DFT results

Within PBEsol, Ti5Te4 [I4/m] (biaxially strained by +0.8% in the (100) plane) is found to have a D(E) averaged from about 0.2 eV below to about 0.2 eV above EF of 0.744 states/eV per atom, a strain energy per atom of 0.766 meV atom⁻¹ and an average in-plane stress (tensile positive) of 0.882 GPa. Within r²SCAN+D4, C2Cl4N3P [Cmcm] is found to have a directional harmonic mean hole mass ⟨1/mh*⟩⁻¹ of 1.827 m_0.